| Compound | System | Theory | Result |
|---|---|---|---|
| hydroxyl-terminated β-Ga2O3(010), 5.8 terminal OH and 5.8 bridging OH per nm² | reaction OH* + EtOH → OEt* + H2O (surface group's replacement), 1.37 nm² simulation cell | r²SCAN+rVV10 | Bader net atomic charge on the reacting Ga atom, transition state 2.03 e; Bader net atomic charge on the reacting H atom, transition state 0.63 e |
| bare GaP(110) | etch step CH2F2(g) → CH2F (on 1 P) + F (on 1 Ga) (CH2F2 breaking its C-F bond), 1.25 nm² cell | r²SCAN+rVV10 | QTAIM charge of the reacting Ga atom in the transition state 1.09 e; QTAIM charge of the reacting P atom in the transition state -0.82 e; QTAIM charge of the reacting C atom in the transition state 0.86 e; QTAIM charge of the reacting F atom in the transition state -0.67 e |
| clean GaAs (110) facet | reaction H2S(g) → SH* + H* (dissociative adsorption; SH goes to the Ga atom and H to the As atom) at two top atoms that face each other across a trough (bare Ga and bare As), 1.35 nm² simulation cell | r²SCAN+rVV10 | Bader net atomic charge on the reacting Ga atom, transition state 0.84 e; Bader net atomic charge on the reacting As atom, transition state -0.57 e; Bader net atomic charge on the reacting S atom, transition state -0.39 e; Bader net atomic charge on the reacting H atom, transition state 0.08 e |